Q: What does DFT (r2SCAN) give for monoclinic Rb2SnPbAsBi (Cm, #8)?
A: The energy relative to the P3m1 ordering with 0% unlike pairs is 3.909 meV per atom.

Q: What does rVV10 give for trigonal WMo2S2Se2Te2 (P3m1, #156) (P3m1 ordered phase, 4% dissimilar pairs) (remark: doubtful: a label or description may not fit the structure that was computed)?
A: The energy relative to the P3m1 ordering with 0% unlike pairs is -1.225 meV per atom.